First-principles data

Q: What does HSE06 (free layers: 2, layers: 4) give for O* on +4%-strained Pt/Pt/Pd(111)?
A: The O adsorption energy from 1/2 to 1 ML is 0.17 eV.